At the r²SCAN level, Bi6Ba5O18 [No. 146] shows a magnetic moment of 0.00 μ_B/atom.